Calculated properties

Ca₄PbGeO₈ in #65 by r2SCAN meta-GGA → average volume per atom 13 A^3/atom
Ti₄BiN₂S in #187, Zr_Ti center (site 1 of 2), 1 in 16 by r2SCAN meta-GGA → cell length a 3.264 angstrom, c 12.09 angstrom, mean dopant–neighbour distance over the 3 closest atoms 2.248 angstrom, relative change in volume per atom 1.457 %
MnNi₄Ge, (100)-oriented slab, about 11 Å thick (on the ordered crystal's own axes), with Fe for the outermost Ni by HSE06 hybrid DFT → theoretical bandgap energy 0.0 eV
MoPt₂ in #65 by AM05 → DOS within ~0.4 eV of EF 0.840 states/eV per atom